Simulation summary

We ran GGA-PBE on orthorhombic Ni1 Pt1 V1 (space group Imm2) and found that its largest Ni–ligand distance in the first coordination shell is 2.752 Å.

When trigonal ordered In₀.₂₅Ga₀.₇₅Te (space group P3m1) is calculated with HSE06@PBE, the theoretical electronic band gap is 0.64 eV.

We ran GGA-PBEsol on rock-salt TiN (space group Fm3̄m) and found that its bulk modulus B_0 is 304 GPa. Experimentally, it has a bulk modulus of 292 GPa.

We ran LDA on trigonal Co2 Ir1 Ni1 (space group P3m1) and found that its net magnetic moment μ is 1.04 Bohr magnetons per atom.